Calculated properties

- Ge_DB (three Ge neighbors) in the vicinity of the interface between N-containing GeO2 and Ge(001), Ge side of interface 2, d = 0.9 Å: DFT (r2SCAN) (remark: one site in one model; shallow levels aren't counted) single stable charge state over the full range of EF in the Ge gap -1 e